First-principles data

We ran PBE+D3(BJ) on W4SSe7 (Pm) and found that its length of lattice vector a is 5.652 Å, its unit-cell parameter b is 3.264 Å, its lattice constant c is 12.73 Å, its density ρ is 9.336 g/cc, its avg. NN distance r_NN is 2.503 Å and its interaxial angle β in the conventional cell is 90.01 degrees.
When IrCo3Si4 (R3) is calculated with PBEsol, the length of lattice vector a is 6.333 Å, the lattice constant c is 7.787 Å, the density ρ is 8.864 g/cc and the avg. NN distance r_NN is 2.324 Å.
When MoReS2Se2 (P-6m2) (+1.6% biaxial strain in the (0001) plane) is calculated with PBE+D3(BJ), the length of lattice vector a is 3.203 Å, the lattice constant c is 12.37 Å, the density ρ is 7.616 g/cc, the avg. NN distance r_NN is 2.473 Å, the minimum distance from Se to its nearest neighbors is 2.531 Å and the longest Se–neighbour distance in the first coordination sphere is 2.531 Å.
We ran r²SCAN on Ta5Pt3Si8 (Pm) (+0.75% biaxial strain in the (001) plane) and found that its length of lattice vector a is 6.649 Å, its unit-cell parameter b is 3.561 Å, its lattice constant c is 10.29 Å, its density ρ is 11.72 g/cc, its avg. NN distance r_NN is 2.481 Å and its minimum distance from Si to its nearest neighbors is 2.350 Å.